Crystal  Symmetry  Method  Magnetic moment per atom [μ_B/atom]
CoNbCl6  R3  r2SCAN+U  0.00
CrLiO4Tc  Pmma  r2SCAN+U  0.00